First-principles data

formula & symmetry & case & functional & remark & WF [eV] \\
\hline
NiAs-type IrSn & P63/mmc & (010) surface, 10.3 Å film & r²SCAN & - & 4.5 \\
intermetallic Sr$_{5}$Ca$_{2}$(0 0 1) slab & C2/c, no. 15 & 10.6 Å film & PBEsol & - & 2.6 \\
BaIr$_{2}$BAs(1 0 0) slab & I4mm, no. 107 & 11.9 Å film & r²SCAN+SOC & - & 3.7 \\
intermetallic Ba$_{3}$Ag$_{5}$ & - & film with its surfaces parallel to the (110) planes, about 9 Å thick, with Ca for the outermost Ba & HSE06 & - & 2.9 \\
K$_{2}$NbCl$_{2}$Br$_{4}$(0 0 1) slab & C2/m, no. 12 & 17.7 Å film & r²SCAN & doubtful: the cell may not be fully relaxed & 4.1 \\
CsAg3Se2 & C2/m & (100) surface, 22.8 Å film & LDA & - & 4.0 \\
intermetallic Au$_{2}$Ag$_{12}$In$_{5}$ & - & film with its surfaces parallel to the (100) planes, about 13 Å thick (on the ordered crystal's own axes) & HSE06 & - & 4.2 \\
Zr2TiVC4 & R3m & (11-20) surface, 4.7 Å film & r²SCAN & - & 3.7 \\
intermetallic CaAg$_{4}$ZnGa$_{2}$(10-10) slab & R-3m, no. 166 & 5.1 Å film & HSE06 & - & 3.8 \\
W$_{3}$GeSi$_{5}$(1 1 0) slab & I4mm, no. 107 & 4.6 Å film & HSE06 & - & 4.5 \\
La$_{3}$NiIn$_{3}$Ge$_{2}$ (lanthanum nickel indium germanide) & P-62m, no. 189 & (10-10) slab, 6.5 Å film & PBEsol & - & 3.1 \\
Ti4Ru5Al & P4/mmm & (101) surface, 6.0 Å film & r²SCAN & - & 3.6 \\
intermetallic Ta$_{4}$MoCr(1 1 0) slab & P4/mmm, no. 123 & 11.2 Å film & LDA & - & 4.9 \\
intermetallic HfPt$_{3}$Pd$_{4}$(1 0 0) slab & Immm, no. 71 & 9.8 Å film & r²SCAN & - & 4.9 \\
intermetallic LaAuGaAl$_{2}$ & - & film with its surfaces parallel to the (100) planes, about 9 Å thick ({100} on the underlying tetragonal axes), with Zn for the outermost Al & BEEF-vdW & - & 3.9 \\
rhombohedral Ni3Se2 & R32 & (10-10) surface, 10.3 Å film & MS1 & - & 4.9 \\
Y$_{3}$Sb$_{2}$S(10-10) slab & P-3m1, no. 164 & 14.4 Å film & r²SCAN+D3(BJ) & - & 3.4 \\
intermetallic Ca$_{2}$Pd$_{2}$Au$_{3}$(1 1 0) slab & C2/m, no. 12 & 12.0 Å film & LDA & - & 3.2 \\
Fe5Rh & C2/m & (100) surface, 8.6 Å film & r²SCAN+rVV10 & - & 3.8 \\
intermetallic CuInSn$_{2}$(1 1 0) slab & P4/mmm, no. 123 & 11.3 Å film & r²SCAN+SOC & - & 4.2 \\
FeRhSe$_{2}$ (iron rhodium selenide) & P-4m2, no. 115 & freestanding sheet, 3 layers & r²SCAN+rVV10 & - & 4.2 \\
Hf2ZrO & Pnna & (100) surface, 8.3 Å film & HSE06 & - & 3.4 \\
GaAlAs$_{2}$ (gallium aluminum arsenide) & P-3m1, no. 164 & (11-20) slab, 9.4 Å film & LDA & doubtful: the cell's symmetry or starting geometry may have kept it from a lower structure & 5.3 \\
Hf2PdNi3Al2 & P3m1 & (11-20) surface, 4.1 Å film & r²SCAN+rVV10 & - & 4.5 \\